Simulation summary

At the HSE06 level, In4NAs3 [Amm2, #38] (-2.25% biaxial strain in (001), no Poisson relaxation) shows a lowest zone-center optical phonon frequency (negative if imaginary) of 32.33 1/cm.
At the PBEsol level, LaRh2Si2N [I4/mmm] (+4.5% biaxial strain in the (100) plane) shows a lowest zone-center optical phonon frequency (negative if imaginary) of 90.39 1/cm.
According to PBEsol, Hf2WAl3 [R-3m, #166] (uniaxial [0001] strain of +3%) has a lowest zone-center optical phonon frequency (negative if imaginary) of 98.93 1/cm.
At the PET-MAD-S 1.6 (machine-learned potential) level, NbPtZn [P-6m2, #187] shows a lowest zone-center optical phonon frequency (negative if imaginary) of 79.23 1/cm.
According to PET-OMAD-S (machine-learned potential), Cs2CaCdBi2 [P-4m2, #115] has a lowest zone-center optical phonon frequency (negative if imaginary) of 43.22 1/cm, a directionally averaged lattice thermal conductivity κ_L at 300 K of 0.853 W/(m·K), an in-plane (⊥ c) lattice thermal conductivity at 300 K of 1.061 W/(m·K), a κ_L,c(300 K) of 0.438 W/(m·K) and an average κ_L at 300 K (isotopically pure) of 0.855 W/(m·K).
According to PBEsol, In4HgSeTe2 [P2/m, #10] (at p = 2 GPa) has a lowest zone-center optical phonon frequency (negative if imaginary) of 27.22 1/cm.
According to r2SCAN+D4, CsLaO2 [P63/mmc, #194] has a lowest zone-center optical phonon frequency (negative if imaginary) of 34.00 1/cm, an average high-frequency dielectric constant of 3.857, a static refractive index n(0) averaged over directions of 1.964 and a Δn (n_e − n_o) of -0.079.
At the r2SCAN level, CsMg2Cd2As3 [Pmmm, #47] shows a lowest zone-center optical phonon frequency (negative if imaginary) of 40.76 1/cm, a directionally averaged lattice thermal conductivity κ_L at 300 K of 1.611 W/(m·K) and an average κ_L at 300 K (isotopically pure) of 1.620 W/(m·K).
At the SevenNet-l3i5 (machine-learned potential) level, GeTe2 [P-3m1, #164] (constrained to the PtTe2 lattice) shows a lowest zone-center optical phonon frequency (negative if imaginary) of 57.91 1/cm.
According to PBEsol, KAuCdS2 [P2/c, #13] has a lowest zone-center optical phonon frequency (negative if imaginary) of 35.73 1/cm, an average high-frequency dielectric constant of 5.220 and a static refractive index n(0) averaged over directions of 2.285.
At the HSE06 level, Ga2Sb [P63/mmc, #194] (uniaxial [0001] strain of +2.4%) shows a lowest zone-center optical phonon frequency (negative if imaginary) of -37.98 1/cm.
At the SevenNet-l3i5 (machine-learned potential) level, Co2SnGe2 [P-3m1, #164] shows a lowest zone-center optical phonon frequency (negative if imaginary) of -48.61 1/cm.
According to r2SCAN, V3GaO8 [Cm] (-1.2% uniaxial strain along [010]) has a lowest zone-center optical phonon frequency (negative if imaginary) of 70.34 1/cm.
According to r2SCAN, HfAuMg2 [F-43m] has a lowest zone-center optical phonon frequency (negative if imaginary) of 87.11 1/cm.
According to PET-OMAD-S+D3(BJ) (machine-learned potential), CsMgAgS2 [Cmme, #67] ((010) in-plane biaxial strain of +1.5%) has a lowest zone-center optical phonon frequency (negative if imaginary) of 31.30 1/cm.
According to PET-OMat-S (machine-learned potential), Sc4InGaN6 [C2/m, #12] has a lowest zone-center optical phonon frequency (negative if imaginary) of 101.9 1/cm.
At the PET-OMat-S (machine-learned potential) level, Cu3PSSe3 [Cm, #8] shows a lowest zone-center optical phonon frequency (negative if imaginary) of 64.39 1/cm.
According to PBEsol, Na2Ag2TiS4 [C222, #21] has a lowest zone-center optical phonon frequency (negative if imaginary) of -34.44 1/cm, an average high-frequency dielectric constant of 5.571 and a static refractive index n(0) averaged over directions of 2.360.
According to PBEsol, Ca3BrCl5 [Amm2, #38] has a lowest zone-center optical phonon frequency (negative if imaginary) of 52.49 1/cm, an average high-frequency dielectric constant of 3.528 and a static refractive index n(0) averaged over directions of 1.878.
At the PET-OMat-S (machine-learned potential) level, Pt5In [P-62m] (+1.6% biaxial strain in the (0001) plane) shows a lowest zone-center optical phonon frequency (negative if imaginary) of 64.92 1/cm.
At the PBEsol level, Pt3Rh [Pm-3m, #221] (at p = 6 GPa) shows a lowest zone-center optical phonon frequency (negative if imaginary) of 138.6 1/cm.
According to EAM (force field), Zr3Pt [Pm-3n, #223] has a lowest zone-center optical phonon frequency (negative if imaginary) of 51.60 1/cm.
At the SevenNet-0 (machine-learned potential) level, HfZr2Rh6Ga3 [Immm, #71] (at p = 5 GPa) shows a lowest zone-center optical phonon frequency (negative if imaginary) of 63.16 1/cm.
At the PET-OMat-S (machine-learned potential) level, Lu4SnC2P [P-6m2] shows a lowest zone-center optical phonon frequency (negative if imaginary) of 43.71 1/cm.